Simulation summary

* rhombohedral CaLi4Sb2 (space group R-3m): SevenNet-0 (machine-learned potential) bulk modulus B0 33 GPa
* tetragonal FeIr6Cu (space group P4/mmm): rVV10 mean atomic volume 14.3 A^3/atom
* cubic Cs2KIrO6 (space group Fm-3m): MACE-MPA-0 (machine-learned potential) mean atomic volume 19.2 A^3/atom
* cubic Cu6SnO8 (space group Fm-3m), 3 GPa: GGA-PBEsol density of states within about 0.4 eV of the Fermi energy 0.430 states/eV per atom
* GeSi5 (space group C222), +1.5% biaxial strain in the (001) plane: SG4 total energy per atom referenced to zero strain 4.439 meV atom⁻¹, mean in-plane stress σ∥ (positive = tensile) 2.328 GPa
* orthorhombic FeCo6Pd (space group Pmm2): GGA-PBEsol density of states within about 0.2 eV of the Fermi energy 0.928 states/eV per atom, spin polarization near the Fermi level -66.51 %, maximum local spin moment 2.648 μ_B
* tetragonal TlGa2 (space group I4/mmm): WC density of states within about 0.2 eV of the Fermi energy 0.422 states/eV per atom, Fermi-surface average of vF 12.21 10⁵ m/s
* rhombohedral GaAl2B2P5 (space group R3m): GW (G₀W₀@r2SCAN) strong-absorption onset (α = 10 μm⁻¹) 3.663 eV, R at 589 nm 25.61 %, real refractive index (589 nm) 3.049, extinction coefficient k at 589 nm 0.002, real refractive index (193 nm) 2.754, extinction coefficient k at 193 nm 3.534
* N (space group P42/mnm), at 1 GPa: r2SCAN+D3(BJ) hole effective mass mh* harmonically averaged over directions 4.213 m_0
* LiLuS2 (space group R-3m), -4.5% biaxial strain in the (0001) plane, other dimensions held: HSE CBM effective mass 0.37 m_0
* tetragonal TiNbCo2Si4 (space group P-4m2): HSEsol calculated E_gap 0.00 eV
* C8H4As2 (space group P21/c): rVV10 calculated lowest direct band-gap energy E_dir 1.351 eV
* AlInTeS5 (space group P1): GGA-PBEsol mean atomic volume 25.2 A^3/atom
* orthorhombic GeH3BrClF (space group Pnma): r2SCAN+rVV10 calculated lowest direct band-gap energy E_dir 2.798 eV
* rhombohedral CdCr2GeO6 (space group R3): GGA-PBEsol theoretical density 6.203 g/cc, mean nearest-neighbour (NN) spacing 1.948 Å, lattice parameter along the a axis 5.102 Å, unit-cell edge length c 13.72 Å, ⟨dNN⟩ (Ge site, 6-fold coordination) 1.929 Å
* orthorhombic Pb2SnHf3O9 (space group Cmmm), fixed Pb2SnTi3O9 cell: evGW@r2SCAN calculated E_gap 2.74 eV
* tetragonal SmPt2Zn2 (space group P4/mmm): GGA-PBEsol (remark: doubtful) density of states within about 0.2 eV of the Fermi energy 2.402 states/eV per atom
* MgGeIn2O5 (space group P3m1): SevenNet-0 (machine-learned potential) (remark: doubtful: it includes the strain energy of another functional's geometry) formation energy -1.48 eV/atom
* monoclinic Ag2CuSiS2Se2 (space group C2): vdW-DF3-opt2 (remark: doubtful: it includes the strain energy of another functional's geometry) formation energy -0.29 eV/atom
* rhombohedral ordered Rb0.8K0.2H (space group R-3m): GGA-PBEsol mean atomic volume 25.2 A^3/atom
* Co2Au2InSb (space group P-6m2): rMGGAC density of states within about 0.2 eV of the Fermi energy 0.798 states/eV per atom, spin polarization near the Fermi level -71.35 %, maximum local spin moment 1.068 μ_B
* orthorhombic ordered In0.4Ga0.6As (space group Imm2), (001) in-plane biaxial strain of +1%: GW (G₀W₀@HSE06) calculated lowest direct band-gap energy E_dir 0.909 eV [expt.: In0.4Ga0.6As (alloy, F-43m): band gap = 0.9 eV (polycrystal, direct, n-type, extrapolated to 0 K, optical absorption)]
* Ti2CoPd2Si4 (space group P-3m1), -0.8% uniaxial strain along [11-20]: r2SCAN+rVV10 density of states within about 0.2 eV of the Fermi energy 0.569 states/eV per atom, total energy per atom referenced to zero strain 0.337 meV atom⁻¹, stress along the uniaxial loading direction (positive for tension) -1.020 GPa
* tetragonal Pd2CuIn (space group P4/mmm), (110) in-plane biaxial strain of +1%: GGA-PBEsol calculated E_gap 0.00 eV
* orthorhombic RbAu2PSe4 (space group I222): GGA-PBEsol lowest zone-centre optic mode frequency (negative when imaginary) 11.61 1/cm
* tetragonal IrNi6Ag (space group P4/mmm): HSE mean atomic volume 12.3 A^3/atom
* ZnCuAl4O8 (space group F-43m), at 2 GPa: mBEEF net magnetic moment μ 0.07 μB per atom
* hexagonal Sc3Zn4Si2 (space group P-62m): WC+SOC calculated E_gap 0.00 eV
* tetragonal VCo (space group P4/nmm): DFT-LDA net magnetic moment μ 0.36 μB per atom
* monoclinic CdN3 (space group P2_1/c): rev-vdW-DF2 CBM effective mass 0.57 m_0
* trigonal ordered In0.625Ga0.375Se (space group P3m1), -1% [11-20] uniaxial strain: r2SCAN+D3(BJ) mean atomic volume 27.5 A^3/atom
* Zn2HfPbO6 (space group R3): r²SCAN hole effective mass mh* harmonically averaged over directions 1.765 m_0